r²SCAN predicts that tetragonal RhNbO₄ (rhodium niobium oxide) (I4₁md, No. 109) has a ρ_calc of 6.42 g/cm3, a decomposition energy ΔEd (compound minus competing phases) of -12 meV atom⁻¹ and an atomisation energy per atom of 5.94 eV atom⁻¹. r²SCAN gives monoclinic intermetallic HfFe₆Ga₆ (C2/m, No. 12) a computed band gap Eg of 0.00 eV.